Calculated properties

(010) Hf5Ga surface (space group Cmmm), film 6.5 angstroms in thickness | r²SCAN+SOC (remark: doubtful: it includes the strain energy of another functional's geometry) | surface energy per unit area: 2.11 J m⁻²
(100) MgLaPd2Al surface (space group P4/nmm), film 12.8 angstroms in thickness | SevenNet-0 (machine-learned potential) | surface energy per unit area: 0.82 J m⁻²
(11-20) Ti2SnN surface (space group R3m), film 9.2 angstroms in thickness | HSE12s (remark: doubtful: it includes the strain energy of another functional's geometry) | surface energy per unit area: 1.43 J m⁻²
(001) A15 molybdenum surface, film 10.6 angstroms in thickness | r²SCAN | surface energy per unit area: 3.04 J m⁻²; vs experimental value: Mo (phase not stated): mean surface energy = 1.96 J/m² (at the melting point)